Calculated properties

When Cs2Al2SO3 in R-3m is calculated with GLLB-SC, the calculated E_gap is 6.59 eV.
When Be4TeO7 in F-43m (at 6 GPa) is calculated with PBE0@PBE, the calculated E_gap is 4.27 eV.